Within PBEsol, diffusion of Ge along the (11-21)[1-100] symmetric tilt GB in hcp Ru (remark: the same calculation in r2SCAN missed its lab check) is found to have an Em(Ge_Ru–V_Ru) along [1-100] of 1.50 eV and an Em(Ge_Ru–V_Ru) along [11-2-6] of 1.61 eV.